{"compound": "CoSi (cobalt monosilicide)", "space_group": "P2_13", "system": "suspended (100)-oriented film, 1.1 nm in thickness,, 20-atomic-layer slab, both sides Co/Si-terminated and cleaved 0.87 Å above the next Co/Si plane, top side covered by an ordered N overlayer (5.2 atoms nm⁻²), at 300 K, current parallel to the more conductive in-plane <100> axis, atomic-sphere projection", "method": "r²SCAN", "remark": "magnetic here, unlike the bulk, perhaps spuriously; functionals differ widely on its moments; the adsorbed layer is unstable against desorbing as molecules", "fraction of the ballistic conductance carried by layer 18 from the top (Si) [%]": 2.0, "fraction of the ballistic conductance carried by layer 19 from the top (Si) [%]": 1.7, "fraction of the ballistic conductance carried by layer 20 from the top (Co) [%]": 9.1}
{"compound": "Ni (nickel)", "space_group": "Fm-3m", "system": "suspended (111)-oriented film, 1.2 nm in thickness,, 6-layer slab at 300 K, current in the [10-1] direction, from site projections within atomic spheres", "method": "GGA-PBEsol", "ballistic conductance projected onto layer 1 from the top, normalized to the total [%]": 17.8, "ballistic conductance projected onto layer 2 from the top, normalized to the total [%]": 16.6, "ballistic conductance projected onto layer 3 from the top, normalized to the total [%]": 15.6}
{"compound": "intermetallic Cu2Al3", "space_group": "P-3m1", "system": "free-standing [0001] nanowire (d = 0.86 nm), longitudinal transport at 300 K, one 20-atom Al12Cu8 unit per period, from projections onto atom-centered spheres", "method": "r²SCAN", "relative contribution of under-coordinated atoms to the ballistic conductance [%]": 80.0}
{"compound": "Ta2N (tantalum heminitride)", "space_group": "P-3m1", "system": "suspended (0001)-oriented film, 3.92 nm in thickness,, atomic layers: 24, termination: Ta on N (both surfaces), as-cut outer layer spacing: 1.26 Å, temperature: 300 K, current direction: [11-20], projection: atomic spheres", "method": "r²SCAN", "fraction of the ballistic conductance carried by layer 7 from the top (Ta) [%]": 6.0, "fraction of the ballistic conductance carried by layer 8 from the top (N) [%]": 0.8, "fraction of the ballistic conductance carried by layer 9 from the top (Ta) [%]": 5.9, "fraction of the ballistic conductance carried by layer 10 from the top (Ta) [%]": 6.4, "fraction of the ballistic conductance carried by layer 11 from the top (N) [%]": 1.0, "fraction of the ballistic conductance carried by layer 12 from the top (Ta) [%]": 6.2}
{"compound": "VSi2 (vanadium disilicide)", "space_group": "P6_222", "system": "suspended (10-10)-oriented film, 1.13 nm in thickness,, 17-layer slab, Si-terminated on both sides, outermost Si–Si interlayer spacing 0.64 Å before relaxation, transport along [1-210] at 300 K, projected onto atomic spheres", "method": "r²SCAN", "remark": "magnetic here, unlike the bulk, perhaps spuriously; functionals differ widely on its moments", "fraction of the ballistic conductance carried by layer 1 from the top (Si) [%]": 3.5, "fraction of the ballistic conductance carried by layer 2 from the top (Si) [%]": 0.9, "fraction of the ballistic conductance carried by layer 3 from the top (V) [%]": 18.8, "fraction of the ballistic conductance carried by layer 4 from the top (Si) [%]": 0.7, "fraction of the ballistic conductance carried by layer 5 from the top (Si) [%]": 0.8, "fraction of the ballistic conductance carried by layer 6 from the top (V) [%]": 10.6}
{"compound": "TiAl (titanium monoaluminide)", "space_group": "P4/mmm", "system": "suspended (110)-oriented film, 2.95 nm in thickness,, indices of the four-atom cell, 21 atomic layers, Al-terminated on both faces, 300 K, current along [1-10], projected onto atomic spheres", "method": "r²SCAN", "remark": "magnetic here, unlike the bulk, perhaps spuriously; functionals differ widely on its moments", "fraction of the ballistic conductance carried by layer 7 from the top (Al) [%]": 0.5, "fraction of the ballistic conductance carried by layer 8 from the top (Ti) [%]": 10.4, "fraction of the ballistic conductance carried by layer 9 from the top (Al) [%]": 0.6, "fraction of the ballistic conductance carried by layer 10 from the top (Ti) [%]": 10.5, "fraction of the ballistic conductance carried by layer 11 from the top (Al) [%]": 0.5}